First-principles data

| crystal | system | method | remark | electrostatic potential step (vacuum above minus below) [V] |
|---|---|---|---|---|
| 2D heterojunction of monolayer PtSe2 and polar α-In2Se3-structured monolayer In2Te3 | (2×2)/(√3×√3)R30° supercell, polar layer strained to match, polarization pointing away from PtSe2 on its octahedral side | optB86b-vdW | not checked against measurements | -0.956 |
| α-In2Se3-type GaInSeTe2 monolayer, atomic planes Te/Ga/Se/In/Te from bottom to top | reversed form, fourfold metal above, in the cell of the polar form with fourfold metal below | LDA | not checked against measurements | 0.834 |
| monolayer ZrSe2 on a polar monolayer of α-In2Se3-type In2S3 | 1×1 on 1×1 cells, the polar layer strained to fit, the polar layer's dipole towards ZrSe2, which lies on its fourfold side | rev-vdW-DF2 | not checked against measurements | 1.454 |